When Lu$_2$Mo$_3$Si$_4$ (Pnma) is calculated with r²SCAN, the states at the Fermi level is 0.24 per eV per atom.
We ran r²SCAN on La$_6$Au$_2$Al (Immm) and found that its states at the Fermi level is 1.15 per eV per atom.
We ran r²SCAN on LaFeCoSi2 (I-4m2) and found that its states at the Fermi level is 0.65 per eV per atom.
We ran r²SCAN on Cr2As3 (C2/m) and found that its states at the Fermi level is 0.23 per eV per atom.
When Ca$_3$GeN (Pm$\bar{3}$m) is calculated with r²SCAN, the states at the Fermi level is 0.59 per eV per atom.
When ScFe$_2$BP (I4mm) is calculated with r²SCAN, the states at the Fermi level is 0.41 per eV per atom.
We ran r²SCAN on CaZn$_{12}$ (I4/mmm) and found that its states at the Fermi level is 0.23 per eV per atom.
We ran r²SCAN on La4Cu5Sb8 (P4mm) and found that its states at the Fermi level is 0.20 per eV per atom.
When PdSnSb (F$\bar{4}$3m) is calculated with r²SCAN, the states at the Fermi level is 0.56 per eV per atom.
We ran r²SCAN on Pd$_{15}$CuBi$_4$ (P4/mmm) and found that its states at the Fermi level is 0.34 per eV per atom.
When Y$_4$Ir$_3$Ag (R$\bar{3}$m) is calculated with r²SCAN, the states at the Fermi level is 0.47 per eV per atom.
When AgAuF$_2$ (R$\bar{3}$m) is calculated with r²SCAN, the states at the Fermi level is 0.15 per eV per atom.
We ran r²SCAN on LaAl2 (P63/mmc) and found that its states at the Fermi level is 0.74 per eV per atom.
We ran r²SCAN on BaCu$_2$Si (Cmcm) and found that its states at the Fermi level is 0.46 per eV per atom.
We ran r²SCAN on Ba$_3$PtAu (Cmmm) and found that its states at the Fermi level is 0.79 per eV per atom.
We ran r²SCAN on Li$_5$Zn$_2$Al$_2$ (P$\bar{3}$m1) and found that its states at the Fermi level is 0.26 per eV per atom.